Computed values

We ran HLE16 on KCuTe(11-20) [P-6m2] (15.4 Å thin film) and found that its ionization energy is 4.78 eV.
When Cs2Ni3Te4(110) [Fmmm] (5.7 Å thin film) is calculated with TM, the work function is 2.80 eV.